Calculated properties

- thoreaulite (SnTa2O6): r2SCAN+rVV10 energy of formation -2.8 eV per atom
- triclinic NiHfGe2O7 in P1: r2SCAN energy of formation -2.2 eV per atom
- monoclinic HfO2 (hafnia) in P21/c: r2SCANh energy of formation -3.8 eV per atom [observed: HfO2 (phase not stated): formation enthalpy -1146 kJ/mol]
- rhombohedral Ca5MgZn8O2N8 in R-3m: r2SCAN energy of formation -0.9 eV per atom
- tetragonal RbZnIn2P3 in P42/mmc: r2SCAN energy of formation -0.4 eV per atom
- rhombohedral LiCu3S8 in R-3: r2SCAN energy of formation -0.3 eV per atom
- Ag2ZnSiTe4 in Pc: r2SCAN energy of formation -0.2 eV per atom
- hexagonal TiW3O8 in P63mc: r2SCAN+U energy of formation -2.2 eV per atom
- Ba2AgN in Cmcm: PBEsol energy of formation -0.4 eV per atom
- monoclinic GaS (gallium(II) sulfide) in C2/m: HSE06+D3 energy of formation -0.7 eV per atom [observed: GaS (P63/mmc): formation enthalpy -209.3 kJ/mol (298 K)]
- trigonal TlBi3Te2 in P-3m1: r2SCAN+rVV10 energy of formation -0.2 eV per atom
- rhombohedral Ga2Al3 in R-3m: r2SCAN energy of formation 0.0 eV per atom
- trigonal Y3Te2Se in P-3m1: r2SCAN energy of formation -1.7 eV per atom
- monoclinic Mg2AuAlO4 in P2/m: r2SCAN+rVV10 energy of formation -2.6 eV per atom
- hexagonal Co3Ge2As in P-62m: r2SCAN energy of formation 0.0 eV per atom
- cubic Ba2HfZrO6 in Fm-3m: PBEsol energy of formation -3.4 eV per atom
- orthorhombic KBeP in Pnma: r2SCAN+rVV10 energy of formation -0.6 eV per atom
- MgSi2C2 in R-3m: HSE06 energy of formation -0.1 eV per atom
- rhombohedral Ca3GeTe4 in R3m: r2SCAN+rVV10 energy of formation -1.4 eV per atom
- trigonal Cs2PtC18H18Cl6 in P-3m1: r2SCAN+rVV10 energy of formation -0.4 eV per atom
- orthorhombic Ba2ZnP2 in Ibam: r2SCAN energy of formation -1.1 eV per atom
- Ti3Mo4C7 in R3: r2SCAN energy of formation -0.4 eV per atom
- rhombohedral La4PtCTe2 in R-3m: r2SCAN energy of formation -1.2 eV per atom
- tetragonal Sc3Hf3Os4Ir2 in P4/mmm: r2SCAN energy of formation -0.9 eV per atom